Computed values

Crystal; Space group; Theory; Result
CrWLa2C3; Cm; DFT (r2SCAN); net magnetic moment μ 0.00 μ_B/atom
AgCdInF6; P42nm; DFT (r2SCAN); "convex hull distance ΔE_hull 33 meV per atom; cohesive energy (E_coh) 3.60 eV atom⁻¹; theoretical density 5.32 g/cm³"
Bi2YLi3; P-3m1; DFT (r2SCAN); "interband part of Im ε(ω) at a photon energy of 0.5 eV 0.12; interband part of Im ε(ω) at a photon energy of 0.75 eV 0.03; interband part of Im ε(ω) at a photon energy of 1 eV 0.44; interband part of Im ε(ω) at a photon energy of 1.25 eV 4.3; interband part of Im ε(ω) at a photon energy of 1.5 eV 11; interband part of Im ε(ω) at a photon energy of 2 eV 16"
BeLi4F6; Cc; DFT (r2SCAN); mean atomic volume 9.9 A^3/atom